Simulation summary

YGdH2O2 (P4/nmm, no. 129); r²SCAN (remark: without scattering by spins); lattice thermal conductivity along a at 300 K by the Boltzmann equation in r2SCAN: 14.78 W/(m K); lattice thermal conductivity along b at 300 K by the Boltzmann equation in r2SCAN: 14.78 W/(m K); lattice thermal conductivity along c at 300 K by the Boltzmann equation in r2SCAN: 12.26 W/(m K); mean lattice thermal conductivity with one isotope of each element at 300 K by the Boltzmann equation in r2SCAN: 14.11 W/(m K); lattice thermal conductivity in its best direction at 300 K by the Boltzmann equation in r2SCAN: 14.78 W/(m K)
In3Y3Ca2Te8 (R-3m, no. 166); r²SCAN; formation energy: -1.33 eV/atom
TlOsPr4 (F-43m, no. 216); r²SCAN; volume: 29.7 Å³/atom
GaAsO4 (P2_1/c, no. 14), temperature: 300; r²SCAN; lattice thermal conductivity in its best direction at 300 K by the Boltzmann equation in r2SCAN: 29.60 W/(m K); mean lattice thermal conductivity with one isotope of each element at 300 K by the Boltzmann equation in r2SCAN: 23.15 W/(m K); share of the heat-carrying phonons' scattering that is by four-phonon collisions at 300 K by the Boltzmann equation in r2SCAN: 3.8 %; free path beyond which half of the heat is carried at 300 K by the Boltzmann equation in r2SCAN: 47.9 nm; lattice thermal conductivity along a at 300 K by the Boltzmann equation in r2SCAN: 29.52 W/(m K); lattice thermal conductivity along b at 300 K by the Boltzmann equation in r2SCAN: 19.47 W/(m K)
FeTlLiKF6 (F-43m, no. 216); r²SCAN, Reuss's bound at 300 K; Reuss bulk modulus at 300 K by r2SCAN: 44.2 GPa
WCs2O4 (Pnma, no. 62), temperature: 600; PET-OMAD, anharmonic (SCPH), on a structure that the potential relaxed and DFT didn't; lowest static frequency in the superlattice at 600 K by SCPH in a learned potential: 9 cm⁻¹; static frequency of the softest mode that doubles the cell at 600 K by SCPH in a learned potential: 9 cm⁻¹; static frequency of the lowest optical mode at Γ at 600 K by SCPH in a learned potential: 14 cm⁻¹; anharmonicity σ, with zero-point motion, at 600 K by SCPH in a learned potential: 0.40; volume at 600 K by SCPH in a learned potential: 24.35 Å³ per atom; vibrational free energy at 600 K by SCPH in a learned potential: -153.1 meV per atom
NbZr6Y5N12 (P4/mmm, no. 123), (111) surface; GGA-PBEsol; surface energy: 1.31 J/m2
KNbO2 (P63/mmc); r²SCAN; volume: 12.6 Å³/atom